{"formula": "AlB2-type vanadium diboride", "sg": "P6/mmm", "xc": "RPBE//rev-vdW-DF2", "remark": "not checked against measurements", "Gibbs formation energy at 200 °C, harmonic phonons [eV/atom]": -0.711, "Gibbs formation energy at 300 °C, harmonic phonons [eV/atom]": -0.708, "Gibbs formation energy at 400 °C, harmonic phonons [eV/atom]": -0.704}
{"formula": "gas-phase electron-impact dissociative ionization SnCl₂I + e⁻ → I⁺ + SnCl₂ + 2e⁻", "xc": "ωB97M-V//ωB97X-D3(BJ)", "remark": "not checked against measurements", "0 K thermochemical limit for the reaction [eV]": 11.01}
{"formula": "an isolated pair of neutral B and Ar atoms", "case": "lowest electronic state found, spin-unrestricted", "xc": "scalar-relativistic r2SCAN", "mean-square total spin ⟨S²⟩ at a distance of 2.2 Å": 0.76, "mean-square total spin ⟨S²⟩ at a distance of 2.4 Å": 0.76, "mean-square total spin ⟨S²⟩ at a distance of 2.6 Å": 0.76, "mean-square total spin ⟨S²⟩ at a distance of 2.8 Å": 0.76, "mean-square total spin ⟨S²⟩ at a distance of 3 Å": 0.76}
{"formula": "interstitial H at the Si-terminated CoSi₂(111)/Ta-terminated WC-type TaN(0001) coincidence interface", "case": "one solute atom per 0.86 nm², matched at 7:12 surface cells, rotated by 10.9°, TaN strained by -2.2% and -2.2%", "xc": "r²SCAN", "remark": "not checked against measurements; an idealized interface, with no sites tried inside the TaN; the conductor would break within itself first", "energy to move a solute from an interstitial site in bulk CoSi₂ to the CoSi₂ fracture surface (negative if bound) [eV]": -1.44}
{"formula": "the reaction CCHO* → CCO* + H* on Ir(211)", "xc": "rev-vdW-DF2", "C-H separation at the saddle point for the dissociating bond [Å]": 1.58, "ν_imag of the transition state (magnitude, slab frozen) [cm^-1]": 602, "q_ads(TS), net Bader charge [e]": -0.42, "ZPE correction to the forward barrier [eV]": -0.16}
{"formula": "(101)-oriented α-cristobalite SiO₂ with a single-silanol surface concentration of 4.9 × 10¹⁴ cm⁻²", "case": "surface O atom (bonded to Si, and to Hf of the adsorbate; 0.4 Å below the adsorbate-free surface's top heavy atom) beside the adsorbed product of the step O-H* + HfCp(NMe2)3 → O-Hf(NMe2)3* + CpH, coverage 0.61 per nm²", "xc": "PBEsol ΔSCF on r2SCAN+rVV10 geometries", "remark": "its lab check passed, but had no case like this; the product may have lower forms", "O 1s core-electron binding energy (CEBE) from the adsorbate-free substrate's vacuum level on a scale anchored to one measured line [eV]": 536.41, "O 1s binding energy shift relative to the substrate peak [eV]": -1.53}
{"formula": "gas-phase reaction HfCpCl3 + Si(OH)(NH2)3 → Hf(OSi(NH2)3)Cl3 + CpH", "case": "second reactant: a molecular model of a silanol on nitride; surface modeled: silicon nitride", "xc": "ωB97X-D3(BJ)", "length of the new hydrogen–carbon bond in the second reaction product [Å]": 1.11, "Mayer bond order (MBO) of the newly formed H–C bond in the second product": 0.92}
{"formula": "gaseous ZrEt", "case": "name: ethylzirconium", "xc": "ωB97M-V//ωB97X-D3(BJ)", "remark": "not checked against measurements", "negative-ion vertical detachment energy [eV]": 0.67}
{"formula": "reaction NiO(OH)(g) → Ni(OH)(g) + O(g)", "xc": "B2GP-PLYP-D3(BJ)//ωB97X-D3(BJ)", "remark": "not checked against measurements; spin-contaminated; an electronic state is unsure", "0 K bond dissociation energy [eV]": 3.91}
{"formula": "amorphous InGaZnO_x (In/Ga/Zn molar ratio 2/1/2)", "case": "O atom (bonded to 2 In, 1 Ga and 1 Zn; 2.86 Å from the defect) at interstitial H (charge -1; as a hydroxyl; nearest metals Ga at 2.5 Å, Ga at 2.6 Å, Zn at 2.7 Å, Zn at 2.7 Å and Zn at 3.0 Å)", "xc": "HSE06 on r2SCAN geometries", "remark": "such values missed their lab check; a learned potential made the glass; it may ionize in a larger cell; metals trap two of the electrons, and in HSE06 such forms are almost never as stable as charge +1; includes a lasting rearrangement of the glass", "NQCC C_Q for ¹⁷O [MHz]": -1.78}
{"formula": "gallium nitride (GaN)", "case": "Nb(Ga), charge +2, no free-carrier scattering, 1e20 defects/cm³, averaged over directions", "xc": "r2SCAN + T-matrix and Boltzmann transport", "remark": "this method missed its lab check on dopants that give free carriers; the defect's scattering is probably a little low", "200 K lattice thermal conductivity [W/mK]": 237, "400 K lattice thermal conductivity [W/mK]": 117, "600 K lattice thermal conductivity [W/mK]": 80.1}
{"formula": "reaction HI* → H* + I* on Al-terminated θ-CuAl2(001) precovered with 10.9 F per nm²", "case": "1.46 nm² cell", "xc": "RPBE//rev-vdW-DF2", "remark": "the surface itself rearranges; the layer rearranges into a lower form than its reference; the layer has a lower arrangement that the search missed; counts from the reactant's rearranged layer; the top may be too high, as its layer is in a higher form than the reactant's; the search may have missed a lower arrangement of the layer; may include a further rebuilding of the surface; only an estimate, as no saddle converged; the reactant is unbound in this method, so this means little", "intrinsic activation energy of the surface step, from the adsorbed reactant [eV]": 0.10}